Calculated properties

At the MGGAC level, hexagonal Pd2Co3In3 in P-62m (in the unit cell of Pd2Au3In3) shows a net moment of 0.72 μB/atom.

At the WC level, tetragonal CoPt4Ni3 in I4/mmm shows a net moment of 0.66 μB/atom.

According to r²SCAN, monoclinic Cs3RbRhO4 in Cm (shear strain of +1.8% between the [010] and [100] directions) has a net moment of 0.33 μB/atom.

According to r²SCAN, orthorhombic FeCuNi5 in Imm2 has a net moment of 0.89 μB/atom.

At the LDA level, trigonal V2Sn2S7Se in P3m1 shows a net moment of 0.17 μB/atom.

At the r²SCAN level, monoclinic Na2Ni2TeO6 in C2/m shows a net moment of 0.00 μB/atom.

At the OFR2 level, trigonal diterbium trioxide in P-3m1 shows a net moment of 2.40 μB/atom.

According to MS-PBEl, trigonal Fe3CoPdNi in P3m1 has a net moment of 1.82 μB/atom.

At the HSE06+SOC level, K2PtCl6-type Rb2MoBr6 shows a net moment of 0.22 μB/atom.

At the TM level, monoclinic VTiNbS6 in Cm shows a net moment of 0.22 μB/atom.

According to LAK, orthorhombic Ru3Co in Pmm2 has a net moment of 0.36 μB/atom.

According to PBEsol+SOC, hexagonal PdNi5 in P-62m has a net moment of 0.59 μB/atom.